Calculated properties

| Formula | Symmetry | Case | Method | Remark | Result |
|---|---|---|---|---|---|
| AlMoTi2 | Fm-3m | neutral molybdenum-on-titanium antisite, cell size N_atoms = 32 | DFT-PBEsol | - | average outward displacement of the defect's nearest neighbors -0.028 Å; maximum atomic displacement in the host lattice 0.040 Å |
| Si3C2Ge | Pmm2 | neutral C vacancy (site 2 of 3), 24-atom cell | DFT-PBE | - | average outward displacement of the defect's nearest neighbors -0.052 Å; maximum atomic displacement in the host lattice 0.287 Å |
| 4H-GeC | P6_3mc | neutral vacant carbon site (site 1 of 2), biaxially strained by -2% in the (0001) plane, cell of 32 atoms | DFT-PBEsol | - | average outward displacement of the defect's nearest neighbors -0.035 Å; maximum atomic displacement in the host lattice 0.053 Å |
| A15 Mo3Al | Pm-3n | neutral Mo vacancy, 32-atom cell | DFT-PBEsol | - | average outward displacement of the defect's nearest neighbors -0.008 Å; maximum atomic displacement in the host lattice 0.076 Å |
| TiNbBa2O6 | P4/mmm | neutral vacant barium site, cell size N_atoms = 30 | DFT-PBEsol | - | average outward displacement of the defect's nearest neighbors 0.041 Å; maximum atomic displacement in the host lattice 0.190 Å |
| hexagonal close-packed Al | - | neutral vacancy, biaxially strained by -2.4% in the (0001) plane, cell of 36 atoms | DFT-PBE | - | average outward displacement of the defect's nearest neighbors -0.037 Å; maximum atomic displacement in the host lattice 0.045 Å |
| Sn4S5Se3 | Pm | neutral vacant selenium site (site 2 of 3), cell size N_atoms = 24 | PBE+D3(BJ) | - | average outward displacement of the defect's nearest neighbors -0.002 Å; maximum atomic displacement in the host lattice 0.641 Å |
| Zr2GeSiO8 | P-4m2 | neutral Zr vacancy, 24-atom cell | DFT-PBEsol | - | average outward displacement of the defect's nearest neighbors -0.031 Å; maximum atomic displacement in the host lattice 0.409 Å |
| AlSb | - | neutral vacant antimony site, cell size N_atoms = 54 | DFT-PBEsol | - | average outward displacement of the defect's nearest neighbors -0.293 Å; maximum atomic displacement in the host lattice 0.293 Å |
| tetragonal PdS | - | neutral vacant palladium site (site 1 of 3), cell size N_atoms = 32 | DFT-PBE | - | average outward displacement of the defect's nearest neighbors 0.017 Å; maximum atomic displacement in the host lattice 0.110 Å |
| TiMoCoAl5 | P4/mmm | neutral Ti vacancy, 32-atom cell | DFT-PBE | - | average outward displacement of the defect's nearest neighbors -0.031 Å; maximum atomic displacement in the host lattice 0.131 Å |
| SnGe4Te5 | Cm | neutral germanium-on-tellurium antisite (site 4 of 5), cell size N_atoms = 30 | DFT-PBEsol | - | average outward displacement of the defect's nearest neighbors -0.253 Å; maximum atomic displacement in the host lattice 0.317 Å |
| Zr2HfCN2 | P-3m1 | neutral hafnium-on-zirconium antisite, cell size N_atoms = 24 | DFT-PBEsol | - | average outward displacement of the defect's nearest neighbors -0.022 Å; maximum atomic displacement in the host lattice 0.026 Å |
| rutile GeO2 | P42/mnm | neutral Ge vacancy, 24-atom cell | DFT-PBEsol | - | average outward displacement of the defect's nearest neighbors 0.075 Å; maximum atomic displacement in the host lattice 0.097 Å |
| BaPbSn2O6 | Amm2 | neutral Sn vacancy, 30-atom cell | DFT-PBE | - | average outward displacement of the defect's nearest neighbors 0.170 Å; maximum atomic displacement in the host lattice 0.860 Å |
| LiF | - | neutral vacant fluorine site, cell size N_atoms = 32 | DFT-r2SCAN | - | average outward displacement of the defect's nearest neighbors 0.035 Å; maximum atomic displacement in the host lattice 0.035 Å |
| Ru4Ge3C | R3 | neutral Ru vacancy (site 1 of 2), 32-atom cell | DFT-PBE | doubtful: the result may have an error that comes from the set-up or the analysis | average outward displacement of the defect's nearest neighbors 0.307 Å |
| In3Ga2AlP6 | P3m1 | neutral Ga vacancy (site 1 of 2), 36-atom cell | DFT-PBE | - | average outward displacement of the defect's nearest neighbors -0.001 Å; maximum atomic displacement in the host lattice 0.165 Å |
| ZnSnAsSb | R3m | neutral As vacancy, 28-atom cell | DFT-PBEsol | - | average outward displacement of the defect's nearest neighbors 0.308 Å; maximum atomic displacement in the host lattice 0.645 Å |
| In2Sc3N5 | R-3m | neutral vacant scandium site (site 1 of 2), cell size N_atoms = 30 | DFT-PBEsol | - | average outward displacement of the defect's nearest neighbors 0.140 Å; maximum atomic displacement in the host lattice 0.141 Å |
| ZnCdMg4O6 | P-3m1 | neutral zinc-on-cadmium antisite, cell size N_atoms = 48 | DFT-PBEsol | - | average outward displacement of the defect's nearest neighbors -0.101 Å; maximum atomic displacement in the host lattice 0.102 Å |
| Ti2MoNi | Fm-3m | neutral Ti-on-Mo antisite, 32-atom cell | DFT-PBEsol | - | average outward displacement of the defect's nearest neighbors 0.031 Å; maximum atomic displacement in the host lattice 0.031 Å |
| BiSnSbTe4 | R3m | neutral vacant tin site, cell size N_atoms = 28 | rev-vdW-DF2 | - | average outward displacement of the defect's nearest neighbors -0.062 Å; maximum atomic displacement in the host lattice 0.291 Å |
| ScBiSTe2 | R3m | neutral tellurium-on-bismuth antisite (site 2 of 2), cell size N_atoms = 30 | PBE+D3(BJ) | - | average outward displacement of the defect's nearest neighbors -0.063 Å; maximum atomic displacement in the host lattice 0.088 Å |